DFT results

Cl6K2ScTl (space group R3), R3 chemical order, 80% hetero-pairs | PBE0-1/3 (remark: doubtful: it includes the strain energy of another functional's geometry) | total energy minus that of the R3 configuration in which 100% of pairs are unlike -2.819 meV per atom
Lu2NaNbO6 (space group R3), R3 chemical order, 12% hetero-pairs | DFT (r2SCAN) | total energy minus that of the R3 configuration in which 100% of pairs are unlike 134.9 meV per atom
Cl6LiNaPb2 (space group R3), R3 chemical order, 38% hetero-pairs | DFT-PBEsol | total energy minus that of the R3 configuration in which 100% of pairs are unlike 16.60 meV per atom
Bi2KO6Sc (space group R3), R3 chemical order, 50% hetero-pairs | DFT (r2SCAN) | total energy minus that of the R3 configuration in which 100% of pairs are unlike -9.036 meV per atom